Calculations on NaAlZr₂O₆ (space group Pmm2) with SevenNet-l3i5+D3(BJ) (machine-learned potential) yield a lowest optical phonon at the zone centre (negative if imaginary) of -197.0 cm⁻¹.
With DFT-PBEsol, we obtain for ZnSiPAs (space group Cc) a lowest optical phonon at the zone centre (negative if imaginary) of 83.87 cm⁻¹.
With rVV10, we obtain for C₂H₃N (space group P2₁/c) (under an applied pressure of 3 GPa) a lowest optical phonon at the zone centre (negative if imaginary) of 94.02 cm⁻¹.
With DFT-PBEsol, we obtain for LiHfCoGe (space group F4̄3m) a lowest optical phonon at the zone centre (negative if imaginary) of 187.8 cm⁻¹, a mean electronic relative permittivity of 19.27, a long-wavelength refractive index (mean over directions) of 4.389 and a birefringence (extraordinary less ordinary index) of 0.000.
Calculations on LaIrPtSi₂ (space group P4/nmm) with DFT-PBEsol yield a lowest optical phonon at the zone centre (negative if imaginary) of 75.85 cm⁻¹.
Calculations on ordered AlAs₀.₈Sb₀.₂ (space group I4̄) with PET-MAD-S 1.6 (machine-learned potential) yield a lowest optical phonon at the zone centre (negative if imaginary) of 101.7 cm⁻¹.
Calculations on Sr2Mo2NO5 (space group P4/mmm) with MACE-MPA-0 (machine-learned potential) yield a lowest optical phonon at the zone centre (negative if imaginary) of 52.13 cm⁻¹.
Calculations on Ta₂W₂Ru (space group I4/mmm) with PET-OMat-S (machine-learned potential) yield a lowest optical phonon at the zone centre (negative if imaginary) of 94.95 cm⁻¹.